Computed values

When tetragonal WO3 (No. 129) is calculated with CHGNet 0.3.0 (machine-learned potential) (remark: doubtful), the energy relative to the P4/ncc structure is 0.040 meV/atom.
We ran DFT (r2SCAN) on tetragonal tungsten selenide (WSe3) (No. 113) (remark: doubtful: it includes the strain energy of another functional's geometry) and found that its energy relative to the P4/ncc structure is 345.3 meV/atom.